Simulation summary

DD-PBE0 on HSE06 geometries run on monoclinic HfO2 [P21/c, No. 14], silicon–nitrogen complex (Si_Hf–N_i), charge +2, spin 1/2, about C1 symmetry, nucleus: Hf with 7 O at 1.99 to 2.26 Å, 3.2 Å from the atom with the most spin finished: net spin within the atom's Voronoi cell = 0.003 electrons
PBEsol on HSE06 geometries run on monoclinic ZrO2, osmium on the zirconium site (Os_Zr), charge 0, spin 1, about C1 symmetry, nucleus: Zr with 7 O at 2.05 to 2.26 Å, 3.19 Å from the atom with the most spin finished: net spin within the atom's Voronoi cell = 0.005 electrons
PBEsol on HSE06 geometries run on alpha-quartz SiO2 [P3221, No. 154], nitrogen–sodium complex (N_O–Na_i), charge +1, spin 1/2, about C1 symmetry, nucleus: Si with 3 O at 1.59 to 1.63 Å and 1 N at 1.72 Å, 1.72 Å from the atom with the most spin finished: net spin within the atom's Voronoi cell = 0.005 electrons
PBEsol on HSE06 geometries run on hexagonal La2O3, iron on the lanthanum site (Fe_La), charge +2, spin 7/2, about Cs symmetry, nucleus: Fe with 4 O at 1.91 Å, part of the defect and with the most spin (remark: not a gapped ground state in this method) finished: net spin within the atom's Voronoi cell = 3.926 electrons